{"formula": "Y-Rh-Ga-Sn compound Y3RhGa3Sn2", "sg": "No. 189", "xc": "PET-MAD-S 1.6 (machine-learned potential)", "K0 [GPa]": 70}
{"formula": "C2Hf4InSb", "sg": "No. 187", "xc": "PET-OMat-S (machine-learned potential)", "K0 [GPa]": 132}
{"formula": "Fe-Co-Ni compound Fe2Co2Ni", "sg": "No. 107", "xc": "GGA-PBEsol", "K0 [GPa]": 209}
{"formula": "Ga2Se4Te", "sg": "No. 87", "xc": "GGA-PBEsol", "K0 [GPa]": 23}
{"formula": "scandium telluride (Sc3Te4)", "sg": "No. 12", "xc": "GGA-PBEsol", "K0 [GPa]": 49}
{"formula": "Co-Ni-In compound Co3NiIn12", "sg": "No. 38", "xc": "PET-OMat-S (machine-learned potential)", "K0 [GPa]": 66}
{"formula": "HgSiTe4Tl2", "sg": "No. 121", "xc": "PET-OMat-S (machine-learned potential)", "K0 [GPa]": 20}
{"formula": "La5YAg4", "sg": "P4/mmm", "xc": "GGA-PBEsol", "K0 [GPa]": 49}